First-principles data

Crystal  System  Functional  Remark  Result
cubic BAs  chlorine-on-arsenic substitution, 1×10^20 uncharged defects per cm³, each with 2 unpaired electrons  PBEsol (partly with r2SCAN force constants) + T-matrix and Boltzmann transport  the same calculation in r2SCAN missed its lab check; leaves out scattering by the defect's spin or reorientation; from a small supercell, whose images affect the defect strongly  κ<sub>ph</sub> at 300 K for a 20 nm phonon-boundary scattering length 17.7 W/m·K; κ<sub>ph</sub> at 300 K for a 100 nm phonon-boundary scattering length 43.2 W/m·K; κ<sub>ph</sub> at 300 K for a 1000 nm phonon-boundary scattering length 75.8 W/m·K
GaP  tungsten-on-gallium substitution, ground-state configuration in each charge state  DD-r2SCAN  not checked against measurements  V<sub>rel</sub> (q = -1, E<sub>F</sub> = VBM) 1.5 Å3; relaxation volume ΔV<sub>rel</sub> of the -1 charge state, Fermi energy at the conduction band edge 4.3 Å3; biaxial strain coefficient of the formation energy ((001) plane, tensile strain positive) in charge state -1, Fermi energy at the valence-band maximum -10 meV/%; slope of defect formation energy vs. tensile strain, uniaxial stress along [110], charge -1, Fermi level at the valence band edge -5 meV/%
bare TiN(100)  MoCl5 adsorbed on a full inhibitor layer of hexanethiol (bound by HexSH → C6H13S* + ½ H2; 5.6 per nm²), less one molecule per cell,, 1.78 nm² cell  rev-vdW-DF2//r2SCAN+rVV10  not checked against measurements; the adsorbed precursor is ionized, so this holds only at about one per cell  non-dissociative adsorption energy (negative if bound) -0.94 eV
AlMe2Cl adsorbed on bare Ni(100)  coverage 1.04 per nm², intact  rev-vdW-DF2  at best metastable, as a reacted form is lower in r2SCAN+rVV10  length of the shortest adsorbate-to-surface Al-Ni bond 2.36 angstrom